Simulation summary

At the HSE06 hybrid DFT level, a Ge-on-Sn substitution (12-fold site) in tetragonal Y2Sn3Sb (space group I4_1/amd, No. 141) (site fraction 1/12) shows a density of states N(E) averaged over approximately EF ± 0.4 eV of 0.298 states/eV per atom. According to r2SCAN meta-GGA, a Pt-on-Au substitution (6-fold site) in trigonal Ni2AuIn2 (space group P3m1, No. 156) (site fraction 1/6) has a density of states N(E) averaged over approximately EF ± 0.4 eV of 0.556 states/eV per atom. According to GGA-PBEsol, hexagonal Zr3Co2PtAl3 (space group P-62m, No. 189) has a density of states N(E) averaged over approximately EF ± 0.4 eV of 0.603 states/eV per atom. At the MS-PBEl level, monoclinic Sn4S3Se2Te3 (space group Cm, No. 8) shows a density of states N(E) averaged over approximately EF ± 0.4 eV of 0.191 states/eV per atom. At the r2SCAN+SOC level, the neutral La self-interstitial in tetragonal La8SiSb5 (space group I-4, No. 82) (28-site supercell) shows a density of states N(E) averaged over approximately EF ± 0.4 eV of 0.833 states/eV per atom. At the optB86b-vdW level, orthorhombic Pd4Ni2Ge2Si (space group Amm2, No. 38) shows a density of states N(E) averaged over approximately EF ± 0.4 eV of 0.284 states/eV per atom. At the r2SCAN+SOC level, a Sb-on-Sn substitution in fluorite-type PtSn2 (site fraction 1/16) shows a density of states N(E) averaged over approximately EF ± 0.4 eV of 0.346 states/eV per atom. According to BEEF-vdW, orthorhombic CaCu2O3 (space group Pmmn, No. 59) has a density of states N(E) averaged over approximately EF ± 0.4 eV of 0.287 states/eV per atom.